Crystal  Space group  Case  Theory  Result
Ge$_2$Po$_2$TeS  P$\bar{1}$  superlattice with a 2 + 2 repeat  rev-vdW-DF2  mean S–neighbor distance (2 nearest neighbors) 2.341 Å
SnSeS  Pc  superlattice with a 2 + 2 repeat  HSE06 hybrid DFT  mean S–neighbor distance (2 nearest neighbors) 2.408 Å; mean Se–neighbor distance (2 nearest neighbors) 2.532 Å